Task: estimate the rev-vdW-DF2 result for W3MoS4Te4 (P3m1) (+1% biaxial strain in the (0001) plane).
Answer: lattice constant a 3.377 Å, lattice constant c 26.34 Å, density 8.207 g/cm³, mean distance to the nearest neighbour 2.563 Å, shortest distance from Mo to its first shell of neighbours 2.441 Å and longest distance from Mo to its first shell of neighbours 2.724 Å

Q: What does PBE+D3(BJ) give for In3S2SbSe4 (Cm, #8)?
A: The shortest distance from In to its first shell of neighbours is 2.526 Å and the longest distance from In to its first shell of neighbours is 2.920 Å.